Simulation summary

Mg2AgAuS4 [Cmmm] by MS1 (remark: doubtful: it includes the strain energy of another functional's geometry) → formation enthalpy -0.70 eV/atom
Sn4AlC2Se [P-6m2] by LDA (remark: doubtful: it includes the strain energy of another functional's geometry) → formation enthalpy 0.63 eV/atom